{"compound": "Al4SeS3Cl4", "space_group": "P3m1, no. 156", "method": "rSCAN", "remark": "doubtful: it includes the strain energy of another functional's geometry", "formation energy referenced to the P3m1 phases of AlSCl and AlSeCl [meV/atom]": 1.933}